Calculated properties

Formula	System	Method	Remark	Result
β2(2×4) reconstruction of otherwise bare GaAs(001)	reaction AsH3(g) + Cl* → AsH2* + HCl(g) (exchange with a surface group; the molecule's H atom bonds to the surface group's Cl atom, and the rest of the molecule stays on the surface) at a surface Ga atom at the trench's edge, next to an H-covered As atom, in-plane cell area 2.55 nm²	r2SCAN+rVV10	-	difference in zero-point energy between the transition state and the adsorbed state -0.06 eV; difference in zero-point energy between the transition state and the separated reactants 0.00 eV; change in zero-point energy on adsorption, before reaction 0.06 eV; ZPE contribution to the overall reaction energy, with reactants and products both at infinite separation -0.02 eV
clean (110) surface of In0.5Ga0.5As	surface As atom (bonded to Ga and As, and to Cl of the adsorbate; 0.1 Å above the adsorbate-free surface's top heavy atom) beside reacted ClF3 (split into Cl (on As and In), F (on Ga), F (on In) and F (on Ga and In)), coverage 0.69 × 10¹⁴ cm⁻²	PBEsol ΔSCF on r2SCAN+rVV10 geometries	its lab check passed, but had no case like this; the alloy is an ordered stand-in; other products may be lower; less sure, as electrons probably drifted into a level that the hole pulls down	As 3d5/2 relative binding energy (substrate line set to zero) 1.25 eV